amorphous phase of GeS2, reaction Ge-S + H2 → Ge-H + H-S of one molecule with one Ge-S bond, after reaction at one 2.33 Å bond chosen for a low-lying TS, a site with 4 S neighbors on the attacked Ge and 3 Ge on the leaving S, at 76° and 81° to the bond by r2SCAN+rVV10 (remark: a learned potential made the glass) => Ge(attacked)–S(leaving) distance 3.61 angstrom, distance between the attacked Ge and the attacking H of the molecule 1.53 angstrom, H(attacking)–H(transferred) distance 2.19 angstrom, internuclear distance r from the migrating H to the leaving-group S 1.35 angstrom